When a (010) thin film of Pt₅In (about 12 Å thick, with Ni for the outermost Pt) is calculated with HSE06 hybrid DFT (remark: doubtful), the work function is 3.63 eV. We ran HSE06+D3(BJ) on monoclinic Bi₂Sb₄Se₃Te₆ (Cm) and found that its mean electron mass is 0.10 electron masses. When orthorhombic B₃PN₂ (Cmcm) is calculated with r2SCAN+rVV10, the mean distance from P to its 3 nearest neighbours is 1.819 Å. When cubic TiIrZnGa (F4̄3m) is calculated with r2SCAN meta-GGA, the hole mass (harmonic mean over directions) is 0.487 m_e. We ran r2SCAN meta-GGA on orthorhombic Cr₃Pt₅ (Cmmm) and found that its density of states within about 0.4 eV of the Fermi level is 0.933 states/eV per atom, its spin polarisation near the Fermi level is 69.71 %, its shear modulus (Hill average) is 79.01 GPa, its Young's modulus (Hill average) is 210.5 GPa, its largest spin moment on one atom is 3.306 μB and its Poisson's ratio (Hill average) is 0.332. We ran r2SCAN meta-GGA on neutral H in an interstitial position in triclinic Y₃PtGa₃ (P1̄) (28-atom cell) and found that its largest shift of a host atom is 0.133 Å. When a neutral Sn vacancy (next to 3 Ge and 1 Sn) in hexagonal ordered Sn₀.₅Ge₀.₂₅Si₀.₂₅ (P6̄m2) (32-atom cell) is calculated with r2SCAN meta-GGA, the density of states within about 0.4 eV of the Fermi level is 0.169 states/eV per atom. We ran r2SCANh on a Fe-for-Ge substitution in alpha-germanium telluride (12.5% Fe) and found that its theoretical widest gap near the Fermi level is 0.374 eV, its theoretical gap between filled and empty levels is 0.000 eV, its net spin moment of the cell is 4 μB and its largest spin moment on one atom is 3.430 μB. Experiment gives undoped GeTe (R3m) an optical gap of 0.8 eV (crystalline, approximate absorption edge, probably Burstein-shifted above the true gap). We ran GGA-PBEsol on a Pt-for-Al substitution in L21 MnFe₂Al (12.5% Pt) (remark: not the ground state) and found that its lattice constant a is 5.619 Å, its mean distance from the doped site to its 8 nearest neighbours is 2.478 Å and its change in volume per atom is 1.012 %. When a (001) thin film of WAl (about 11 Å thick, with Si for the outermost Al) is calculated with GGA-PBEsol, the work function is 3.87 eV. When a neutral Cd-on-Mg antisite defect (site 1 of 3) in tetragonal Mg₆CdZnS₈ (P4/mmm) (32-atom cell) is calculated with HSE06 hybrid DFT, the theoretical widest gap near the Fermi level is 1.239 eV and the theoretical gap between filled and empty levels is 1.239 eV. When the orthorhombic YTaN₂O(110) surface (Pmc2₁) (12.5 Å film) is calculated with r2SCAN meta-GGA, the surface energy is 1.53 J/m². We ran DFT-LDA on the orthorhombic Pt₆Cu₅Al(010) surface (Cmmm) (5.9 Å film) and found that its work function is 5.44 eV. When rhombohedral In₇P₂As₂Sb₃ (R3m) is calculated with GGA-PBEsol, the theoretical gap between filled and empty levels is 0.000 eV. When a nanosheet of monoclinic VPt₂SSe₅ (Cm) (2 layers) is calculated with HSE06+D3(BJ) (remark: doubtful: this k-mesh is coarse for a metal), the ionization potential is 5.76 eV. When Ta substituting for V (site 1 of 2) in SrNb2V2O11 (Cm) (1 in 4) is calculated with HSE06 hybrid DFT, the substitution energy is -0.77 eV. When monoclinic SrMg₅S₆ (C2/m) is calculated with HSE06 hybrid DFT, the hole mass (harmonic mean over directions) is 0.513 m_e. We ran r2SCAN meta-GGA on Cd substituting for In in InGa2N3 (Pmn21) (1 in 4) and found that its lattice constant a is 3.263 Å, its lattice constant b is 10.06 Å, its lattice constant c is 4.658 Å, its mean distance from the doped site to its 4 nearest neighbours is 2.217 Å and its change in volume per atom is 0.320 %. We ran HSE06 hybrid DFT on the (11-20) surface of KMnSbI6 (P312) (7.6 Å film) and found that its surface energy is 0.05 J/m². We ran GGA-PBEsol on the NaCl-type neodymium phosphide(001) surface (11.5 Å film) and found that its net moment is 1.49 μB per atom. We ran EAM (force field) on monoclinic Cu₂Ni₄Pd (Cm) and found that its shear modulus (Hill average) is 61.18 GPa, its Young's modulus (Hill average) is 160.6 GPa, its highest zone-centre vibration of the computed cell is 269.2 cm⁻¹, its energy of mixing from Cu2Pd5 and Cu2Ni5 in the C2/m structure is 27.66 meV/atom, its Poisson's ratio (Hill average) is 0.312 and its longitudinal speed of sound in a polycrystal is 4.875 km/s. We ran HSE06 hybrid DFT on a neutral Mg vacancy in trigonal MgBe₂N₂ (P3̄m1) (45-atom cell) (remark: doubtful) and found that its net spin moment of the cell is 0.000 μB. We ran GGA-PBEsol on a Br-for-Cl substitution in PbFCl-type gadolinium oxychloride (1 in 8) and found that its net spin moment of the cell is 56 μB and its largest spin moment on one atom is 6.855 μB. We ran AM05 on the cubic HfNi₂Ga(110) surface (Fm3̄m) (4.2 Å film) and found that its density of states within about 0.2 eV of the Fermi level is 0.900 states/eV per atom.